With DFT-r2SCAN, we obtain for solute Pt atoms in cubic titanium mononitride in Fm-3m (rich limits set by the pure elements or spontaneous vacancies, ignoring other compounds) (remark: this method missed its lab check) an equilibrium activation energy Q for diffusion via N vacancies in the Ti-rich limit, measured from its lowest-energy site of 3.45 eV and an equilibrium activation energy for diffusion by the N vacancy mechanism, relative to its most stable site (N-rich limit) of 7.56 eV.